Calculated properties

B3LYP-D4/C-PCM gives the aqueous cleavage of the Si-O bond of Si(OH)2F-OSi(OH)3 (a cluster model of SiO2) by H3PO4 (3 further explicit waters, etchant at 1 mol/L, associative path) (remark: this method missed its lab check) a free energy difference at 25 °C between the two points that fix the ωB97M-V barrier (upper minus lower) of 43.7 kJ/mol. r²SCAN-D4//ωB97X-D3(BJ) predicts that the gas-phase dissociative electron attachment e⁻ + c-C4HF7 → C4HF6⁻ (SMILES F[C]1C(F)C(F)(F)C1(F)F) + F (parent molecule: heptafluorocyclobutane) (remark: not checked against measurements) has a thermochemical threshold at 0 K of 2.16 eV. r²SCAN ΔSCF predicts that an O atom (neighbours Zn at 1.92 Å (which has 4 O), Zn at 1.96 Å (4 O), Zn at 1.97 Å (4 O), Zn at 2.03 Å (4 O)) in amorphous In-Ga-Zn oxide (In:Ga:Zn = 1:1:4) (defect-free, quenched sample 4) (remark: not checked against measurements; a learned potential made the glass) has an O 1s chemical shift in binding energy, referenced to the average of all O sites in the defect-free film of -0.34 eV. HSE06 ΔSCF on r²SCAN geometries gives an O atom (neighbours Ga at 1.80 Å (which has 4 O), In at 2.13 Å (6 O), In at 2.14 Å (6 O)) in amorphous In-Ga-Zn oxide (In:Ga:Zn = 4:1:1) (defect-free, quenched sample 4) (remark: not checked against measurements; a learned potential made the glass) an O 1s chemical shift in binding energy, referenced to the average of all O sites in the defect-free film of 0.17 eV. r2SCAN meta-GGA predicts that interstitial H near the interface of SiO2 with the polar 4H-SiC faces, (0001) and (000-1) (4.1 Å into the amorphous SiO2 from interface 2, the C face, (000-1), of 4H-SiC against SiO2, bonded to 1 O at charge +1, bonded to 1 Si at charge -1, Fermi level at the VBM of 4H-SiC, against H2 molecules) (remark: one site in one model; not checked against measurements) has an E_form(q = +1) of -0.96 eV, an E_form(q = 0) of 2.27 eV and an E_form(q = -1) of 3.99 eV. PBEsol on r²SCAN geometries predicts that the model's 45 N atoms bonded to six Ti in the electrode in a stack of TiN(111)/a-HfO2/TiN(111) stack with 5.2 extra O atoms per nm² (remark: atoms' shifts narrowly missed their lab check; one small model of the interface; the stack has a lower, rebuilt form) has an average initial-state N 1s chemical shift from the mean binding energy in the electrode interior of 0.29 eV, a min. initial-state N 1s BE shift vs. the mean BE inside the electrode of -0.03 eV and a max. initial-state N 1s BE shift vs. the mean BE inside the electrode of 0.55 eV. harmonic transition-state theory on optB88-vdW//rev-vdW-DF2 predicts that the reaction Ru(acac)* + O* → Ru* + CH3C(O)2CHC(CH3)O* on Ru(0001) (acac: acetylacetonate) (remark: the same calculation in rev-vdW-DF2 missed its lab check on barriers; the saddle is only one stage's, and another may be higher; DFT didn't follow the whole path) has a log10(kf/s⁻¹) at 200 °C, per site at unit coverages of -7.2, a log10(kf/s⁻¹) at 300 °C, per site at unit coverages of -4.0, a log10(kf/s⁻¹) at 400 °C, per site at unit coverages of -1.8 and a log10 of the reverse rate constant in s⁻¹ at 300 °C, per site at unit coverages of 7.3. scalar-relativistic r²SCAN predicts that an isolated Al⁰–Ru⁰ atom pair (spin treatment: unrestricted, state: lowest found) has a number of excess majority-spin electrons at a distance of 0.5 Å of 1, a number of excess majority-spin electrons at a distance of 0.6 Å of 1, a number of excess majority-spin electrons at a distance of 0.8 Å of 1, a number of excess majority-spin electrons at a distance of 0.9 Å of 1, a number of excess majority-spin electrons at a distance of 1 Å of 1 and a number of excess majority-spin electrons at a distance of 1.1 Å of 1.